[DFT (PBE)] CuInS2 (Pna21): ρ = 4.61 g/cc, decomposition energy ΔE_d (compound minus competing phases) = 6 meV/atom, E_coh = 3.48 eV atom⁻¹, electronic density of states at the Fermi level N(E_F) = 0.003 per eV per atom; vs expt.: CuInS2 (chalcopyrite, I-42d): density 4.74 g/cm³ (298 K)
[r2SCAN meta-GGA] Al1 Cu2 Sc1 (Fm-3m, no. 225): ρ = 5.66 g/cc, decomposition energy ΔE_d (compound minus competing phases) = -17 meV/atom, E_coh = 4.29 eV atom⁻¹, electronic density of states at the Fermi level N(E_F) = 0.37 per eV per atom